Task: estimate the PBE+D3(BJ) result for In2Ga2SSe3 in P3m1 ([11-20] axis strained by -3%, remaining dimensions unchanged).
Answer: lowest optical phonon at the zone centre (negative if imaginary) 18.01 cm⁻¹

Q: What does MACE-MPA-0 (machine-learned potential) give for Cd8Se2Te3S3 in Pm?
A: The lowest optical phonon at the zone centre (negative if imaginary) is 26.96 cm⁻¹.